* the first transition state in the aqueous cleavage of the Ti-N bond of TiF3-NHTi(OH)3 (a cluster model of the oxidised surface of a nitride of Ti) by H2O2 (keeping its O-O bond), 3 further explicit waters, etchant at 1 mol/L, a path on which the metal first binds the new group; at this point: Ti-O forms: B3LYP-D4/C-PCM r(Ti–N_leaving) 2.165 Å, imaginary frequency magnitude 64 cm^-1, Ti-O distance (forming bond) 3.154 Å, forming bond–leaving group bond angle 96 °
* hydrogen-passivated Si(100)-2×1 surface with a single H on every dimer atom, V atom (in C6H14O3V; bonded to 3 O, and to Si of the surface) of the adsorbed product of the step Si-H* + VO(OiPr)3 → Si-VO(OiPr)2* + iPrOH, coverage 0.85 per nm²: r²SCAN ΔSCF on r²SCAN+rVV10 geometries (remark: its lab check passed, but had no case like this; its calibration, in a metal, may not carry over; the product may have lower forms; less sure, as electrons probably drifted into a level that the hole pulls down; less sure for a transition metal in a compound) binding energy E_b of the vanadium 2p3/2 level with respect to the vacuum level of the surface without adsorbates (calibrated to one measured line) 520.23 eV
* hexagonal La2O3 (P-3m1), Sn on La's site, charge 0, spin 1/2, about C3v symmetry, nucleus: La with 7 O at 2.35 to 2.71 Å, 3.63 Å from the atom with the most spin, mean of 3 alike: DFT-HSE06 (remark: this charge is never the stable one; the isotropic part lacks core polarization) smallest-magnitude principal value of the ¹³⁹La hyperfine tensor 9.10 MHz, principal ¹³⁹La hyperfine coupling of second-largest magnitude 9.48 MHz, largest-magnitude principal value of the ¹³⁹La hyperfine tensor 11.1 MHz
* 6-atom manganese nucleus on the clean GaN(10-10) surface, lowest form found, unreacted with the surface: HSE06+D3(BJ)//r²SCAN+rVV10 (remark: the same calculation in r2SCAN+rVV10 missed its lab check; the intact adatom is only metastable; a larger cell may hold a lower, longer shape; the flat form isn't level) energy released per atom when isolated adatoms aggregate into the cluster (positive if exothermic) 0.31 eV
* amorphous multicomponent oxide with In, Ga and Zn cations in a mole ratio of 10:1:1, O atom (bonded to 3 In; to 3 In and 1 Zn without the defect; 2.15 Å from the defect) at an O vacancy with one H 3.6 Å away (charge -1; as H on metal; the missing O was bonded to 3 In and 1 Zn; the metals nearest to the vacant site are In at 1.7 Å, In at 2.0 Å, In at 2.3 Å, In at 3.5 Å and In at 3.9 Å): HSE06 on r²SCAN geometries (remark: such values missed their lab check; a learned potential made the glass; it may ionize in a larger cell; metals trap two of the electrons, and in HSE06 such forms are almost never as stable as charge +1) ¹⁷O quadrupolar coupling constant C_Q 4.95 MHz
* the gas-phase ion-pair formation e⁻ + GeF4(NH3) → GeF3(NH3)⁺ + F⁻ + e⁻: CCSD(T)//ωB97X-D3(BJ) (remark: not checked against measurements) thermodynamic threshold (T = 0 K) 8.98 eV
* uncovered (111) face of CoSi2 with a terminal silicon–cobalt–silicon trilayer, surface Si atom (bonded to 3 Co and 2 Si, and to N of the adsorbate; 0.1 Å above the adsorbate-free surface's top heavy atom; one of 3 alike) beside intact adsorbed ZrCp(NMe2)3, coverage 0.91 per nm²: r²SCAN+rVV10 (remark: partly dissociated, with a bond stretched by over 18%) minimum Si–Co bond length 2.26 Å, max. Si-Co bond distance 2.29 Å, smallest bond length d(Si–Si) 2.59 Å, Si-Si bond length (max) 2.60 Å, distance from surface Si to the bonded N atom of the adsorbate 1.87 Å
* [Ti(C7H5O3)(OH)(H2O)3]²⁺(aq), distorted octahedral, singlet, ligand bound by 1 carboxyl O and 1 phenolic O, protonated at carboxyl O; ligand, in any protonation state: salicylate: ωB97M-V/SMD//B3LYP-D4 with no outer waters Ti–O (ligand phenolic) Wiberg bond order 0.98, Ti-O(carboxyl) bond order (Wiberg) 0.35, bond order between titanium and coordinated OH⁻ from Wiberg analysis 1.25, smallest WBI between Ti and a coordinated water molecule 0.37, maximum Ti–OH₂ Wiberg bond index 0.42